Calculations on Sc₆Ni₅ (No. 71) with r2SCAN+DMFT at 600 K with a fixed double counting, paramagnetic, with an assumed rate for phonons (remark: with mostly assumed scattering) yield an electrical resistivity at 600 K from dynamical mean-field theory of 48 micro-ohm cm and a DFT+DMFT thermopower S(600 K) of 8.4 μV K⁻¹.
Calculations on double perovskite Ba₂YReO₆ with r2SCAN+DMFT at 600 K, paramagnetic, with an assumed rate for phonons yield an electrical resistivity at 600 K from dynamical mean-field theory of 2014 micro-ohm cm and a DFT+DMFT thermopower S(600 K) of 22.2 μV K⁻¹.
With r2SCAN+DMFT at 600 K with a fixed double counting, paramagnetic, with an assumed rate for phonons, we obtain for Fe₄RhGe (No. 123) an electrical resistivity at 600 K from dynamical mean-field theory of 122 micro-ohm cm and a thermopower S (DMFT, PM phase, 600 K) of 5 μV K⁻¹.
With r2SCAN+DMFT at 600 K with a fixed double counting, paramagnetic, with an assumed rate for phonons, we obtain for NbMn (No. 221) (remark: with mostly assumed scattering) an electrical resistivity at 600 K from dynamical mean-field theory of 26 micro-ohm cm and a thermopower S (DMFT, PM phase, 600 K) of 5 μV K⁻¹.
Calculations on Heusler Co₂MnSb (No. 225) with r2SCAN+DMFT at 600 K with a fixed double counting, paramagnetic, with an assumed rate for phonons yield an electrical resistivity at 600 K from dynamical mean-field theory of 141.3 micro-ohm cm and a thermopower S (DMFT, PM phase, 600 K) of -34 μV K⁻¹.
Calculations on Fe₈Al₂Si (No. 12) with r2SCAN+DMFT at 600 K with a fixed double counting, paramagnetic, with an assumed rate for phonons yield an electrical resistivity at 600 K from dynamical mean-field theory of 155 micro-ohm cm and a DFT+DMFT thermopower S(600 K) of -9.7 μV K⁻¹.
Calculations on CrFeP (No. 62) with r2SCAN+DMFT at 600 K with a fixed double counting, paramagnetic, with an assumed rate for phonons yield an electrical resistivity at 600 K from dynamical mean-field theory of 347 micro-ohm cm and a DFT+DMFT thermopower S(600 K) of 6.4 μV K⁻¹.
With r2SCAN+DMFT at 600 K with a fixed double counting, paramagnetic, with an assumed rate for phonons, we obtain for Mn₃Fe (No. 71) (double counting: fixed, bands: r2scan, kelvin: 600) an electrical resistivity at 600 K from dynamical mean-field theory of 69 micro-ohm cm and a thermopower S (DMFT, PM phase, 600 K) of -1 μV K⁻¹.